Calculated properties

Within HSE06, oxygen-vacancy–sulfur complex near the interface of an amorphous HfO<sub>2</sub> film on amorphous In<sub>2</sub>O<sub>3</sub> (at a depth of 1.0 Å in amorphous HfO<sub>2</sub> from interface 1) (remark: one site in one model; includes a wider rearrangement of the stack; its depth differs with its charge; this method missed its lab check) is found to have a trap energy E<sub>T</sub> − E<sub>V</sub> for the +6/+2 transition, with respect to the a-In<sub>2</sub>O<sub>3</sub> valence band of 1.28 eV.